Calculations on monoclinic Au₅BrCl₄ (C2/m) with r2SCAN+D4 yield a net magnetization of 0.00 μ_B/atom.